With DD-RSH-CAM, we obtain for a manganese-on-zirconium substitution (Mn_Zr) in ZrHfO4 in Cmmm a distance from the Mn atom to its nearest neighbour, O (charge 0) of 1.95 Å, a displacement of the Mn atom from the lattice site (charge 0) of 0.01 Å, a distance from the Mn atom to its nearest neighbour, O (charge -1) of 2.00 Å, a displacement of the Mn atom from the lattice site (charge -1) of 0.00 Å, a distance from the Mn atom to its nearest neighbour, O (charge -2) of 2.18 Å and a displacement of the Mn atom from the lattice site (charge -2) of 0.00 Å.